Computed values

- TaNbP2 (Cm), neutral P vacancy (site 4 of 6), 36-atom cell: r2SCAN+rVV10 density of electronic states g(E) within roughly 0.4 eV on either side of the Fermi level 0.279 states/eV per atom
- NiHf6Sb2 (P31m): DFT-PBE density of electronic states g(E) within roughly 0.4 eV on either side of the Fermi level 0.641 states/eV per atom
- AuScGe (P63mc), point defect V_Au (q = 0), supercell of 36 atoms: DFT-r2SCAN density of electronic states g(E) within roughly 0.4 eV on either side of the Fermi level 0.182 states/eV per atom
- Ta3Sb (Pm-3n): DFT-r2SCAN density of electronic states g(E) within roughly 0.4 eV on either side of the Fermi level 0.412 states/eV per atom
- VTiSi4 (P21/m), point defect Cr_V, 1 of 4 replaced: DFT-PBEsol density of electronic states g(E) within roughly 0.4 eV on either side of the Fermi level 0.481 states/eV per atom, spin polarization near the Fermi level 10.74 %, cell spin magnetic moment 2.377 μ_B, highest spin moment of any atom 1.509 μ_B
- CuAuTi2 (P4mm): DFT-PBEsol density of electronic states g(E) within roughly 0.4 eV on either side of the Fermi level 0.588 states/eV per atom
- PdTeSe (P3m1): PBE+D3(BJ) density of electronic states g(E) within roughly 0.4 eV on either side of the Fermi level 0.474 states/eV per atom
- NbMoSe4 (P-6m2), point defect Cr_Mo, 1 of 4 replaced: DFT-PBE (remark: doubtful) density of electronic states g(E) within roughly 0.4 eV on either side of the Fermi level 0.409 states/eV per atom
- ZnSnCTe (R3m), neutral Sn-on-Zn antisite, 28-atom cell: DFT-PBE density of electronic states g(E) within roughly 0.4 eV on either side of the Fermi level 0.217 states/eV per atom
- W6NbTaSi6Ge2 (Fmm2): DFT-PBE density of electronic states g(E) within roughly 0.4 eV on either side of the Fermi level 0.594 states/eV per atom, alloy formation enthalpy from the Pmm2 parent compounds TaW3Si3Ge and NbW3Si3Ge 0.022 meV/atom
- NiIrAs (P4/nmm), point defect Cu_Ni, doped with 25% copper: LAK (remark: doubtful: the average over energy may be far from the value at the Fermi level itself, and can even change the other way) density of electronic states g(E) within roughly 0.4 eV on either side of the Fermi level 0.339 states/eV per atom
- NbSSe (Cm): PBE+D3(BJ) density of electronic states g(E) within roughly 0.4 eV on either side of the Fermi level 0.665 states/eV per atom